Computed values

Calculations on NbSO [Pm] with r2SCAN+D3(BJ) yield a mass per unit volume of 4.671 g/cm³, an average nearest-neighbor distance ⟨d_NN⟩ of 2.178 Å, an a-axis length of 5.289 Å, a cell parameter along the b axis of 3.178 Å, a c-axis lattice parameter of 5.963 Å and a β angle of the conventional unit cell of 90.67 degrees.